First-principles data

## ruthenium (10-11) surface with adsorbed CHC, 0.93 nm² cell
rev-vdW-DF2 results
remark: a forced packing, past saturation
φ (coverage 10.8 nm⁻²): 3.86 eV
average Bader charge per adsorbate at a coverage of 10.8 nm⁻²: -0.52 e

## Mo(110) (clean surface), full inhibitor layer of p-toluidine (bound by toluidine → C7H8N* + ½ H2), 1.54 nm² cell, 2.0 molecules per nm²
r2SCAN+rVV10 results
electron work function: 2.69 eV

## RuAl [Pm-3m], free-standing 1.04 nm thick (100) film, 7 atomic layers, both faces Al-terminated, with 5.6 N atoms/nm² adsorbed in an ordered layer on the top face
r2SCAN results
remark: this method missed its lab check on elements' work functions
(Φ$_{top}$ + Φ$_{bottom}$)/2: 3.57 eV

## clean Cu(111) slab, 0.66 nm² cell
RPBE//r2SCAN+rVV10 results
WF: 4.66 eV